compound; symmetry; system; theory; remark; result
BaSr₂BiI₃; P4/mmm, tetragonal; Hᵢ defect; r2SCAN, against HSE06's band edges; -; "defect donor level below the conduction band edge 1.07 eV; acceptor CTL w.r.t. VBM 0.32 eV; deepest defect transition level, from the nearer of the VBM and CBM 0.32 eV; E_f(H_i⁺, EF = E_VBM) 1.19 eV"
Sm₂Zr₂O₅S₂; I4/mmm, tetragonal; N_O defect; r2SCAN, against HSE06's band edges; 4f levels left out; "defect donor level below the conduction band edge 2.93 eV; dopant acceptor ionization energy EA − EV 0.44 eV; deepest defect transition level, from the nearer of the VBM and CBM 0.44 eV"
BaHfV₂O₈; C2/m, monoclinic; Hᵢ defect; r2SCAN, against HSE06's band edges; -; "defect donor level below the conduction band edge 1.02 eV; deepest defect transition level, from the nearer of the VBM and CBM 1.02 eV; formation energy of interstitial H⁺ with the Fermi level at the valence band maximum (H₂ gas reference) -2.47 eV"
weberite-type Y₃TaO₇; C222₁, orthorhombic; Hᵢ defect; r2SCAN, against HSE06's band edges; -; "defect donor level below the conduction band edge 1.93 eV; acceptor CTL w.r.t. VBM 3.21 eV; deepest defect transition level, from the nearer of the VBM and CBM 1.93 eV; formation energy of interstitial H⁺ with the Fermi level at the valence band maximum (H₂ gas reference) -1.81 eV"
Zn2SbI; I-42d; Li on Zn's site; r2SCAN+rVV10, against HSE06's band edges; -; "defect donor level below the conduction band edge 1.46 eV; acceptor CTL w.r.t. VBM 0.68 eV; deepest defect transition level, from the nearer of the VBM and CBM 0.68 eV"
Ba2C3; Pnnm; N on C's site; a hydrogen-like model (on r2SCAN's band mass); a hydrogen-like estimate; "defect donor level below the conduction band edge 0.06 eV; deepest defect transition level, from the nearer of the VBM and CBM 0.06 eV"
CuHg₂Be₂GaTe₆; C2, monoclinic; Hᵢ defect; r2SCAN+rVV10, against HSE06's band edges; -; "defect donor level below the conduction band edge 0.77 eV; acceptor CTL w.r.t. VBM 0.71 eV; deepest defect transition level, from the nearer of the VBM and CBM 0.71 eV; E_f(H_i⁺, EF = E_VBM) 1.28 eV"
GeSi₅C₆; P3m1, trigonal; Hᵢ defect; r2SCAN+rVV10, against HSE06's band edges; -; "defect donor level below the conduction band edge 1.12 eV; acceptor CTL w.r.t. VBM 1.49 eV; deepest defect transition level, from the nearer of the VBM and CBM 1.12 eV"